| Crystal | System | Method | Remark | E_surf [J/m²] |
|---|---|---|---|---|
| B1 aluminium nitride(110) surface | film 4.3 angstroms in thickness | LAK | doubtful: it includes the strain energy of another functional's geometry | 3.77 |